DFT results

monoclinic nickel bismuth fluoride (NiBiF5) (C2/c), Pb_Bi center, 1 of 4 replaced
functional: DFT-r2SCAN
remark: not the ground state
total magnetization of the cell: 7 Bohr magnetons
maximum local spin moment: 1.704 Bohr magnetons

BaSn2F5I (Pmma), O substituting for F (site 3 of 3), 1 in 20
functional: DFT-r2SCAN
remark: doubtful
total magnetization of the cell: 1 Bohr magnetons

trigonal barium calcium sulfide (Ba2CaS3) (P-3m1), La_Ba center, 25% La doping
functional: DFT-PBEsol
remark: doubtful
total magnetization of the cell: 0.224 Bohr magnetons
maximum local spin moment: 0.061 Bohr magnetons

monoclinic yttrium scandium indium nitride (YScIn2N4) (P2/m), neutral v_In center (site 1 of 2), 32-site supercell
functional: DFT-r2SCAN
total magnetization of the cell: 3 Bohr magnetons
maximum local spin moment: 0.389 Bohr magnetons